Formula & System & Method & Remark & Sphere-projected s population difference for the same atom (defective minus defect-free) \\
\hline
amorphous In-Ga oxide (In:Ga = 2:1) & In atom (with a share of the trapped electrons; neighbours O at 2.18, 2.18, 2.18 and 2.21 Å; nearest metal In at 2.82 Å; 1.88 Å from the defect) at an O vacancy with one H 2.6 Å away (charge -1; as H on metal; the missing O was bonded to 2 In and 1 Ga; the metals nearest to the vacant site are In at 1.4 Å, In at 1.9 Å, Ga at 2.2 Å, In at 3.4 Å and In at 3.4 Å) & r²SCAN & a learned potential made the glass; metals trap two of the electrons, and in HSE06 such forms are almost never as stable as charge +1 & 0.10 \\